Computed values

According to PBEsol, Rb2BiAsO6 in Fm-3m (remark: doubtful) has a Young's modulus (Hill average) of 182.8 GPa, a Poisson's ratio (Hill average) of 0.093 and a longitudinal speed of sound in a polycrystal of 5.258 km/s.
At the PBE level, a P_{S} center (4-fold site) in AgTaS3 in Cmcm (doped with 16.7% phosphorus) (remark: doubtful) shows a density of states within about 0.4 eV of the Fermi level of 0.250 states/eV per atom.
According to SCAN, a (110) slab of CsCl-type caesium bromide (15.0 Å thick layer) has an ionization potential of 5.47 eV. When CsBr (Pm-3m) is measured, the ionisation energy is 7.29 eV (photoelectric threshold).
According to PBEsol, a neutral N vacancy (site 3 of 5) in In6N5P in P3m1 (36-atom cell, from the pure elements) has a formation energy of 0.97 eV.